rubidium magnesium uranium selenide (Rb2MgU2Se6) (space group C2/m, monoclinic)
functional: r²SCAN+rVV10
N(EF): 0.24 per eV per atom